DFT results

LDA predicts that cubic NiP2 (space group Pa-3) has an incompressibility of 178 GPa. r2SCAN predicts that ytterbium yttrium hafnium selenide (YbY2HfSe6) (space group R3) has a theoretical density of 6.05 g cm⁻³, an energy relative to competing phases of 63 meV/atom and an atomisation energy per atom of 5.14 eV atom⁻¹. G0W0 with spin-orbit coupling gives PbBi3Ge5O18As (space group P1) a calculated band gap of 4.00 eV. r2SCAN predicts that the (010) surface of CdSiN2 (space group Pna21) has a surface energy σ of 1.91 J/m2. r2SCANh predicts that Ag8CuMg15Ga7SnS32 (space group P1) has a mean atomic volume of 22.1 Å³/atom. r2SCAN+rVV10 predicts that CuCoTe2 (space group P3m1) has a largest local moment of 0.72 μB, a saturation magnetization of 0.06 T, an absolute spin polarisation at the Fermi level of 30 % and a magnetic energy difference ΔE = E_other − EFM (lowest-energy other order) of 18.9 meV per magnetic atom. r2SCAN+U predicts that Mg17Ni18RhO36 (space group P-1) has a shear modulus of 117 GPa and a Young modulus of 292 GPa. r2SCAN+rVV10 gives Ba2RbAsO (space group Pnma) a theoretical density of 5.02 g cm⁻³, an energy relative to competing phases of 65 meV/atom and an atomisation energy per atom of 3.90 eV atom⁻¹.